formula	space group	case	theory	volume [Å³ per atom]
Ta2W3Mo2	R-3m, no. 166	-	PET-OMat-S (machine-learned potential)	16.5
Sb2SSeTe	C2/m, no. 12	-2% biaxial strain parallel to (100)	PET-OMat-S+D3(BJ) (machine-learned potential)	27.0
In3P2Sb	I4/mmm, no. 139	under 2 GPa	HSE06	22.6
NbRuFeIn	F-43m, no. 216	-1.5% biaxial strain parallel to (001)	r²SCAN	14.9